First-principles data

Calculations on the band of the Ga-N stretch of NH2 bonded to Ga (mixed with the antisymmetric Ga-N stretch of NH bonded to three Ga; 6 modes per cell) on GaN(101̄0) slab with a single H adsorbed on every top-layer N and a single NH₂ on every top-layer Ga (1.0 nm² surface cell) with rev-vdW-DF2 yield an average length of the bonds undergoing the stretching vibration of 1.904 Å.
With HSE, we obtain for V_O with 2 added F near the a-HfO₂/a-SiO₂ interface (2.7 angstroms inside the HfO₂ (amorphous) from interface 1) (remark: one site in one model; includes a wider rearrangement of the stack; not checked against measurements) a total binding energy with respect to 2 isolated F atoms (positive = stable), with the charge state held at 0 of 12.00 eV and an energy released on binding 2 free F atoms, for EF = E_CBM of amorphous HfO₂ of 12.00 eV.
Calculations on C on O's site next to a vacancy of O in α-quartz SiO2 (space group P3221) (net spin 1 μB at charge +1 and 2 μB at charge 0) with r²SCAN (remark: the spin is unsure; a lower electronic state was found; one vibration describes it poorly; such values missed their lab check) yield a SHR in charge state +1, from the geometry of charge state 0 of 56, a ħΩ (charge +1, +1/0 configuration coordinate) of 33 meV, a SHR in charge state 0, from the geometry of charge state +1 of 54 and a ħΩ (charge 0, +1/0 configuration coordinate) of 48 meV.
Calculations on an O atom (bonded to 1 In, 1 Ga and 1 Zn at 1.84 to 2.06 Å) in non-crystalline In–Ga–Zn oxide with [In]:[Ga]:[Zn] = 1:2:1 (quenched sample no. 8, free of defects) with LAK on r2SCAN geometries (remark: such values missed their lab check; a learned potential made the glass) yield a C_Q (e²qQ/h) of ¹⁷O of 4.77 MHz.